DFT results

Compound  Symmetry  Method  Result
La2CoGa10  I4/mmm  r²SCAN  absorption of a small sphere in water (400 to 700 nm) 12 μm²/μm³; absorption of a small sphere in water (700 to 1350 nm) 3.7 μm²/μm³
Ti2Ni4Zn3  C2/m  r²SCAN  volume 12.4 Å³ per atom
HfVB₄  P6/mmm  r²SCAN  volume 8.8 Å³ per atom
Ti₂Ir₅ZnB₂  P4/mbm  r²SCAN  mean Bader charge (Ti) 1.60 e; mean Bader charge (Ir) -0.80 e; mean Bader charge (Zn) 0.50 e; mean Bader charge (B) 0.15 e
CsCo₂Se₂  I4/mmm  r²SCAN  volume 23.4 Å³ per atom
Rb3Os2Br9  P63/mmc  r2SCAN+rVV10  bulk over shear modulus 1.96; longitudinal sound speed 2.39 km/s; transverse sound speed 1.32 km/s; mean sound speed 1.47 km/s; Debye temperature 141 K; minimum lattice thermal conductivity 0.29 W/(m K)
SrLaMnO₄  Cmcm  r2SCAN+U  plasma frequency 1.45 eV; rms Fermi velocity 2.75 ×10⁵ m/s; resistivity times mean free path 83.1 ×10⁻¹⁶ Ω m²; lowest plasma frequency 0.41 eV; highest plasma frequency 1.76 eV; resistivity times mean free path along best axis 57.9 ×10⁻¹⁶ Ω m²
SnVS₃  Pnma  r2SCAN+rVV10  sizes of spin moments (with spin-orbit coupling, V) 1.36 μB; net spin moment (with spin-orbit coupling) 1.22 μB per formula unit
BaAuZnSn₂  I4̄m2  r²SCAN  electrons per atom (filled shells, Ba 5p) 6.0; band centre from the Fermi level (filled shells, Ba 5p) -13.81 eV; electrons per atom (filled shells, Au 5d) 9.7; band centre from the Fermi level (filled shells, Au 5d) -4.77 eV; electrons per atom (filled shells, Zn 3d) 10; band centre from the Fermi level (filled shells, Zn 3d) -7.57 eV
HfFeRhSn  F4̄3m  r²SCAN  reflectance (450 nm) 45 %; reflectance (550 nm) 41 %; reflectance (633 nm) 40 %; reflectance (650 nm) 42 %
Pd₃Bi₂Sb₂  C2/m  r²SCAN  volume 23.0 Å³ per atom
TiVC2  R-3m  r²SCAN  unscreened plasma energy of free electrons 4.85 eV; least unscreened plasma energy over polarisations 4.78 eV; lowest plasmon 12.48 eV; sunlight absorbed by an opaque piece 48 %; daylight through a 10 nm film 23 %; width of hyperbolic range 0.00 eV